Calculated properties

r2SCAN+D3(BJ) predicts that Nb2ZrTiS4Se4 in C2/m, no. 12 has an atomic volume of 21.4 Å³/atom.